SrCaTl in Pnma, gap: HSE06, wavelength: 365, period: 100, width: 30, height: 150; Meep, on PBEsol; wire grid's extinction ratio at 365 nm: 15.6 dB; wire grid's transmittance at 365 nm: 60 %
BaCuSi in P63/mmc; rev-vdW-DF2; volume: 24.9 Å³ per atom
Zr2Pd in Cmcm; DFT (r2SCAN); energy of formation: -0.39 eV per atom
CuGa2AsS2 in #119; Boltzmann equation in r2SCAN; share of the lattice thermal conductivity that is tunnelling between modes at 300 K by the Boltzmann equation in r2SCAN: 1.10 %; ratio of the best direction's lattice thermal conductivity to the worst's at 300 K by the Boltzmann equation in r2SCAN: 1.54; lattice thermal conductivity in its worst direction at 300 K by the Boltzmann equation in r2SCAN: 7.45 W/(m K); mean width of the phonons, as a share of their frequency, at 300 K by the Boltzmann equation in r2SCAN: 1.75 %; mean lattice thermal conductivity in r2SCAN at 300 K: 10.13 W/(m K)